Formula  Symmetry  Theory  Work function Φ [eV]
monoclinic P5Y6(10-1)  C2/m  r2SCAN meta-GGA  3.33
monoclinic C3Cr2Nb2(201)  C2/m  r2SCAN meta-GGA  3.85